Computed values

CdTe, Be dopant on a Cd site (Be_Cd); HSE06; distance from the Be atom to its nearest neighbour, Te (charge 0) 2.52 Å; displacement of the Be atom from the lattice site (charge 0) 0.06 Å
monoclinic BiSbTe3 [P2/m], Be dopant on a Bi site (Be_Bi), an ordered alloy; HSE06; distance from the Be atom to its nearest neighbour, Te (charge -1) 2.39 Å; displacement of the Be atom from the lattice site (charge -1) 1.09 Å